Within r2SCAN, δ-WN is found to have a total magnetic moment per atom of 0.0 μ_B/atom.

Within r2SCAN, E-phase TiNiSi is found to have a total magnetic moment per atom of 0.0 μ_B/atom.

Within r2SCAN, ScTiCo₂ (space group Fm3̄m) is found to have a total magnetic moment per atom of 0.3 μ_B/atom.

Within r2SCAN, Hf₅B₂ (space group P6̄m2) is found to have a total magnetic moment per atom of 0.0 μ_B/atom.